Calculated properties

According to r2SCAN, Mg8Pd2Zn (space group Cm) has a ρ × λ (worst axis) of 17.4 ×10⁻¹⁶ Ω m². At the r2SCAN level, Y4AgGa3 (space group P4/mmm) shows a ρ × λ (worst axis) of 25.5 ×10⁻¹⁶ Ω m². At the r2SCAN level, Ca2Y2Rh3 (space group R-3m) shows a ρ × λ (worst axis) of 27.9 ×10⁻¹⁶ Ω m². According to r2SCAN, Ni4CBi2 (space group I4/mmm) has a ρ × λ (worst axis) of 14.1 ×10⁻¹⁶ Ω m². At the r2SCAN+rVV10 level, Y6Sb2As3Te (space group C2/m) shows a ρ × λ (worst axis) of 42.6 ×10⁻¹⁶ Ω m². According to r2SCAN, Pd4Au3Pb (space group I4/mmm) has a ρ × λ (worst axis) of 13.7 ×10⁻¹⁶ Ω m². At the r2SCAN level, ZrAgGa (space group P-62m) shows a ρ × λ (worst axis) of 54.2 ×10⁻¹⁶ Ω m². At the r2SCAN level, CaCuGa5 (space group P4/mmm) shows a ρ × λ (worst axis) of 14.7 ×10⁻¹⁶ Ω m². According to r2SCAN, Pu5Si3 (space group I4/mcm) has a ρ × λ (worst axis) of 65.4 ×10⁻¹⁶ Ω m² and a spin polarization of the current of -49 %. According to r2SCAN+rVV10, Ag4SbTe4 (space group C2/m) has a ρ × λ (worst axis) of 129 ×10⁻¹⁶ Ω m². At the r2SCAN level, Na2CuSe2 (space group Cmc2_1) shows a ρ × λ (worst axis) of 82.1 ×10⁻¹⁶ Ω m². At the r2SCAN level, MoCrB (space group Pnma) shows a ρ × λ (worst axis) of 11.9 ×10⁻¹⁶ Ω m². According to r2SCAN+rVV10, KTl2Sb (space group Cmcm) has a ρ × λ (worst axis) of 97.4 ×10⁻¹⁶ Ω m². According to r2SCAN, Ba3Pd3Zn (space group C2/m) has a ρ × λ (worst axis) of 59.1 ×10⁻¹⁶ Ω m². At the r2SCAN level, ordered YSe0.75S0.25 (space group Cmmm) shows a ρ × λ (worst axis) of 33.1 ×10⁻¹⁶ Ω m². At the r2SCAN level, ordered ZnGa0.5Al1.5 (space group P6_3/mmc) shows a ρ × λ (worst axis) of 10.7 ×10⁻¹⁶ Ω m².